Simulation summary

Calculations on the reaction Ru(acac)2(CO)2* → Ru(acac)2(CO)* + CO* on Ru(0001) precovered with 5.0 H per nm² (1.59 nm² cell, acac: acetylacetonate) with r2SCAN+rVV10//rev-vdW-DF2 (remark: the same calculation in rev-vdW-DF2 missed its lab check on clean surfaces' barriers; the search may have missed a lower arrangement of the layer) yield an activation barrier from the adsorbed reactant of 0.16 eV and an energy of the transition state less that on the clean surface, both relative to the gas of 0.18 eV.